r²SCAN gives orthorhombic Ta$_2$FeOsAl$_2$ (#63) a largest local moment of 2.44 Bohr magnetons, a saturation magnetisation μ_0M_s of 0.29 T, a magnitude of the spin polarization at the Fermi level of 12 % and an energy gain of the FM state over the most stable alternative spin configuration of 23 meV per magnetic atom.